First-principles data

Task: estimate the LAK with a full core hole on r2SCAN geometries result for an O atom (neighbours Ga at 1.87 Å (which has 4 O), Ga at 2.04 Å (4 O), In at 2.16 Å (4 O); 1.81 Å from the defect) at an O vacancy (charge +2; the missing O was bonded to 3 In and 1 Ga; nearest metals Ga at 2.1 Å, In at 2.3 Å, In at 2.6 Å, In at 2.6 Å and Ga at 3.3 Å) in amorphous InGaZnO4 with a low mass density of 5.53 g cm⁻³ (1 eV broadening, energy scale calibrated to ZnO's measured peak) (remark: such values missed their lab check; a learned potential made the glass; includes a lasting rearrangement of the glass).
Answer: oxygen K-edge photoabsorption onset (defined by σ reaching 0.25 Mb) 531.79 eV, centre of gravity of the oxygen K-edge X-ray absorption spectrum over 528–548 eV 538.20 eV, position of the 1st of 3 absorption peaks at the O K edge 532.9 eV, position of the 2nd of 3 oxygen K-edge absorption peaks 537.4 eV and O K-edge absorption peak energy (3rd of 3 peaks) 543.1 eV